DFT results

Task: estimate the r²SCAN on HSE06 geometries result for a defect pair of zinc incorporated on the gallium sublattice and indium incorporated on the gallium sublattice in wurtzite gallium(III) nitride [P63mc] (charge 0, spin 1/2, about Cs symmetry, nucleus: Ga with 4 N at 1.91 to 1.95 Å, 3.8 Å from the atom with the most spin, mean of 2 alike).
Answer: ⁶⁹Ga quadrupolar coupling constant CQ -8.05 MHz and spin-up minus spin-down electron count in the atom's Voronoi cell -0.002 electrons